First-principles data

When YAl2N3 [No. 15] is calculated with r2SCAN, the mean electron effective mass is 0.43 m_e.
We ran BLYP on GeTiO4 [No. 216] (remark: doubtful) and found that its mean electron effective mass is 3.52 m_e.
We ran PBE on ordered W0.25Mo0.75Te2 [No. 44] (+2% biaxial strain parallel to (010), zero out-of-plane strain) (remark: doubtful) and found that its mean electron effective mass is 0.79 m_e.
We ran PBE on ordered Sc0.5In0.5N [No. 8] and found that its mean electron effective mass is 0.49 m_e.